At the r²SCAN level, neutral interstitial Hf in Hf2 S5 Ta1 Te1 [P3m1] (relative to the pure elements, supercell of 36 atoms) (remark: doubtful: it includes the strain energy of another functional's geometry) shows an E_f of -1.52 eV.
According to r²SCAN, a neutral Se interstitial in FeCo2NiSe6 [R3] (30-atom cell) has a N(E) within ~0.4 eV of EF of 0.554 states/eV per atom.
At the r²SCAN level, Ba2 Ir3 O8 [C2/m] shows a N(E) within ~0.4 eV of EF of 0.438 states/eV per atom.
According to GGA-PBEsol, Ti substituting for Ta in K2TaRuO6 [Fm-3m] (1 in 4) (remark: not the ground state; doubtful) has a substitution energy of 1.06 eV.
At the r²SCAN level, LaCoPb2Si [Fmm2] shows a cell length a of 6.600 angstrom, a unit-cell edge length b of 6.602 angstrom, a c-axis lattice parameter of 10.55 angstrom, a mass per unit volume of 9.252 g/cm3, an average distance from each atom to its closest neighbor of 2.562 angstrom and an average distance d_avg from Pb to the 2 nearest atoms of 2.601 angstrom.
At the rev-vdW-DF2 level, the (100) surface of CdZnSe2 [Pmn21] (6.2 Å film) shows an ionisation energy of 6.00 eV.
At the r2SCAN-L level, Mo1 Te8 Ti2 W1 [Pmm2] shows a N(E) within ~0.4 eV of EF of 0.681 states/eV per atom.
At the r²SCAN level, the (010) facet of Ge1 S2 [Fdd2] (9.4 Å slab) shows an average distance from each atom to its closest neighbor of 2.236 angstrom, a film thickness (nucleus to nucleus) of 7.873 angstrom and a minimum atomic pair distance r_min of 2.209 angstrom.
At the MS0 level, Al1 Nb1 Pd14 [P4/mmm] shows a N(E) within ~0.4 eV of EF of 0.955 states/eV per atom.
According to r2SCAN+SOC, Ba2 Ga10 Ir3 Rh1 [Cm] (remark: doubtful: it includes the strain energy of another functional's geometry) has a formation energy per atom of -0.57 eV per atom.
According to PET-OMat-S (machine-learned potential), Cs3KHf4Te8 [R3m] has a c44 of 19.10 GPa, a maximum phonon frequency at Γ (simulation cell) of 165.9 1/cm, an excess enthalpy over a mechanical mixture of R3m KHfTe₂ and R3m CsHfTe₂ of 5.870 meV atom⁻¹, a ν_VRH of 0.267, an isotropic aggregate VP of 2.854 km/s and a transverse elastic wave velocity in the polycrystal of 1.608 km/s.
At the GGA-PBEsol level, a neutral Ba vacancy defect in Ba1 Li1 Sb1 [P6₃/mmc] (relative to the pure elements, supercell of 24 atoms) (remark: doubtful) shows an E_f of 3.84 eV.